First-principles data

Sn (I41/amd), white-tin-type structure, in shear on (110) along [001], other stresses relaxed by DFT-r2SCAN (remark: not checked against measurements; approximate; only a few wavevectors were tested) => elastic-instability-limited theoretical strength (true stress) 1.99 GPa, engineering shear strain at the onset of instability 8.6 %